surface reaction CH3C(O)2CHC(CH3)O(ads) → acac(ads) + O(ads) on Mo(110), acac: acetylacetonate by r²SCAN+rVV10//rev-vdW-DF2 (remark: not checked against measurements) -> surface reaction energy ΔE, each adsorbate in its own cell -1.30 eV
dissociation step *CH2C(O)CHC(C)O → *CH2C(CH)O + *CCO on the (0001) facet of Ru by r²SCAN+rVV10//rev-vdW-DF2 (remark: not checked against measurements) -> surface reaction energy ΔE, each adsorbate in its own cell 0.21 eV
hydroxylated α-quartz SiO2(0001) (9.7 geminal silanols/nm²), etch step (*O)SiF3 + CF4(g) → *OCF3 + SiF4(g) (CF4 breaking the last Si-O back bond; once the site has reacted with 1 HF), lateral cell size: 1.44 nm² by r²SCAN+rVV10 (remark: not checked against measurements) -> energy of the separated products relative to the separated reactants 0.11 eV